First-principles data

Q: What does r2SCAN give for LaNiAs in P-6m2?
A: The distance between the nearest nickel and arsenic atoms is 2.40 angstrom, the distance between the nearest lanthanum and arsenic atoms is 3.16 angstrom and the distance between the nearest lanthanum and nickel atoms is 3.16 angstrom.

Task: estimate the r2SCAN result for Li2CaTa2O7 in I4/mmm.
Answer: distance between the nearest tantalum and oxygen atoms 1.88 angstrom, distance between the nearest lithium and oxygen atoms 2.05 angstrom and distance between the nearest calcium and oxygen atoms 2.68 angstrom

Q: What does r2SCAN+rVV10 give for NaNpCl4 in Imma?
A: The distance between the nearest neptunium and chlorine atoms is 2.70 angstrom and the distance between the nearest sodium and chlorine atoms is 2.73 angstrom.

Q: What does r2SCAN+rVV10 give for BaAgSn2S4 in Cmcm?
A: The distance between the nearest silver and sulfur atoms is 2.46 angstrom, the distance between the nearest tin and sulfur atoms is 2.66 angstrom and the distance between the nearest barium and sulfur atoms is 3.10 angstrom.